Calculated properties

Crystal	Symmetry	Functional	Remark	Electron band mass [m₀]
Ga3AlP2Sb2	I212121	PBE	doubtful: the gap is so narrow that the bands may be inverted	0.04